| compound | case | functional | remark | electronic energy of the first transition state relative to the separated reactants (P-O forms and O-O breaks) [kJ/mol] |
|---|---|---|---|---|
| the aqueous oxidation of the Ga-P bond of Ga(OH)2(H2O)-PH2 (a cluster model of GaP) by HO2⁻ | 3 further explicit waters, etchant at 1 mol/L, multistep oxidation | ωB97M-V/SMD//B3LYP-D4 | this method missed its lab check; probably too high, as this functional overestimates saddles with a long O-O bond; includes the metal's uptake of water; the metal may hold too few waters | 0.7 |